r²SCAN predicts that cubic MgRh₂Si [Fm3̄m] has a plasma frequency of 4.72 eV, a Fermi-surface rms average of vF of 7.03 ×10⁵ m/s and an electrical resistivity times electron MFP of 17.7 ×10⁻¹⁶ Ω m².
r²SCAN+U gives triclinic AgNi(SO₄)F [P1̄] an Ag 4d orbital occupancy per atom of 9.9, an Ag 4d-band center vs. VBM (occupied states) of -0.82 eV, a Ni 3d orbital occupancy per atom of 8.2, a Ni 3d-band center vs. VBM (occupied states) of -3.07 eV, a S 3p orbital occupancy per atom of 1.2 and a S 3p-band center vs. VBM (occupied states) of -7.24 eV.